amorphous HfF4, reaction Hf* + 4 F* + 3 HCl(g) → Hf vacancy + HfFCl3(g) + 3 HF(g) at a top Hf atom (originally bonded to 6 F), 1.39 nm² cell by HSE06-D3(BJ)//r²SCAN+rVV10 (remark: r2SCAN+rVV10 missed its lab check on which materials etch; one site of one small amorphous model) → energy change of the overall reaction per etched atom 3.10 eV
amorphous indium zinc oxide with an atomic In:Zn ratio of 2:1, In atom (bonded to 5 O; 3.46 Å from the defect) at interstitial H (charge +1; as a hydroxyl; nearest metals Zn at 2.7 Å, In at 2.7 Å, In at 2.9 Å, Zn at 3.0 Å and In at 3.2 Å) by r²SCAN (remark: such values missed their lab check, which had only other elements; a learned potential made the glass) → indium-115 quadrupolar coupling C_Q 221 MHz, asymmetry parameter of the nuclear quadrupole interaction 0.64
reduced-density amorphous InGaZnO$_{4}$ (ρ = 5.24 g cm⁻³), Ga atom (bonded to 4 O at 1.79 to 1.86 Å), undefected host, quenched structure no. 3 by r²SCAN (remark: such values missed their lab check; a learned potential made the glass) → ⁷¹Ga quadrupolar coupling constant C_Q -16.1 MHz, asymmetry parameter of the nuclear quadrupole interaction 0.12
m-ZrO$_{2}$ (space group P21/c) with substitutional Al at 12.5% and Ti at 6.25% of cation sites plus charge-compensating vacancies at 3.12% of O sites, fully relaxed Zr$_{26}$Al$_{4}$Ti$_{2}$O$_{62}$ supercell, one special quasi-random structure by PBEsol → mean static relative permittivity at constant strain 20.2, smallest principal static relative permittivity, strain-clamped 17.1, median principal value of the static relative permittivity tensor, constant strain 20.5, largest principal static relative permittivity ε^S 23.1